Computed values

| Crystal | Symmetry | Functional | Result |
|---|---|---|---|
| LaIrAuAl5 | Imm2 | r²SCAN | resistivity × MFP, worst axis 21.7 ×10⁻¹⁶ Ω m² |
| Pd2Cu5Zn | Pbam | r²SCAN | resistivity × MFP, worst axis 14.0 ×10⁻¹⁶ Ω m² |
| Hf4Ir5Zn | P4/mmm | r²SCAN | resistivity × MFP, worst axis 151 ×10⁻¹⁶ Ω m² |
| Zr4GeC3 | P63/mmc | r²SCAN | resistivity × MFP, worst axis 20.6 ×10⁻¹⁶ Ω m² |
| Cu3Pd13S7 | R3m | r²SCAN | resistivity × MFP, worst axis 40.5 ×10⁻¹⁶ Ω m² |
| LaMg2PtGa | I4mm | r²SCAN | resistivity × MFP, worst axis 17.1 ×10⁻¹⁶ Ω m² |
| LaMgRu2Ge2 | P4mm | r²SCAN | resistivity × MFP, worst axis 37.6 ×10⁻¹⁶ Ω m² |
| Ti5Cr | Cmmm | r²SCAN | resistivity × MFP, worst axis 18.5 ×10⁻¹⁶ Ω m² |
| FeNi2Rh3 | Cmmm | r²SCAN | resistivity × MFP, worst axis 10.5 ×10⁻¹⁶ Ω m²; spin polarization of the current 51 % |
| SrCuP | P63/mmc | r²SCAN | resistivity × MFP, worst axis 860 ×10⁻¹⁶ Ω m² |
| LuFe6Sn6 | P6/mmm | r²SCAN | resistivity × MFP, worst axis 27.9 ×10⁻¹⁶ Ω m² |
| Y4PTe3 | I4/mmm | r²SCAN+rVV10 | resistivity × MFP, worst axis 53.4 ×10⁻¹⁶ Ω m² |